1. bare monoclinic HfO2(-111), reaction H2S → SH* + H* (dissociative adsorption), 1.31 nm² cell: r2SCAN+rVV10 H-O distance at the transition state (a bond that the reaction forms) 1.50 Å, S-Hf distance at the transition state (a bond that the reaction forms) 2.75 Å, H-S distance at the transition state (a bond that the reaction breaks) 1.47 Å, lower bound on the transition state's imaginary frequency 201 cm-1
2. a-SiO2 (4.1 OH/nm²), reaction O-H* + O-Ti(OEt)3* → (O)2Ti(OEt)2* + EtOH (later ligand exchange; following O-H* + Ti(OEt)4 → O-Ti(OEt)3* + EtOH; the grafted Ti is bonded to one O of the surface), simulation cell of area 1.45 nm²: r2SCAN+rVV10 (remark: one patch of a glass that a learned potential made) H-O distance at the transition state (a bond that the reaction forms) 1.25 Å, Ti-O distance at the transition state (a bond that the reaction forms) 2.25 Å, O-H distance at the transition state (a bond that the reaction breaks) 1.17 Å, Ti-O distance at the transition state (a bond that the reaction breaks) 1.98 Å, lower bound on the transition state's imaginary frequency 668 cm-1